DFT results

Si₀.₅Ge₀.₅(100)-(2×1) with H-capped dimers (one H per dimer atom) and adsorbed TiI₄, undissociated, 0.82 molecules/nm²; RPBE-D3//r²SCAN+rVV10 (remark: not checked against measurements; one random arrangement of the alloy); adsorbate binding energy Eb (more negative = stronger binding): -0.58 eV
ZrCl₄ adsorbed on the hydroxylated (0001) surface of wurtzite ZnO with 5.6 bridging OH per nm², undissociated, 0.92 molecules/nm²; RPBE-D3//r²SCAN+rVV10 (remark: not checked against measurements; the slab has an unscreened polarization field; a bond of the surface opens); adsorbate binding energy Eb (more negative = stronger binding): -3.55 eV
O₂ on C₂H₅-precovered Ru(101̄5) (5.9 C₂H₅/nm²), simulation cell of 1.35 nm² in the surface plane; rev-vdW-DF2 (remark: this method missed its lab check on clean surfaces; it may split as it lands; the layer has a lower arrangement that the search missed; the search may have missed a lower arrangement of the layer); adsorption energy ΔE_ads (exothermic negative): -2.10 eV
adsorbed OH on β-Ga₂O₃(010) after fluorination to 2.9 terminal plus 8.7 bridging F per nm², undissociated, 0.73 molecules/nm²; ωB97M-V//r²SCAN+rVV10 (remark: not checked against measurements; the surface is metastable, as it has a lower form); adsorbate binding energy Eb (more negative = stronger binding): -1.28 eV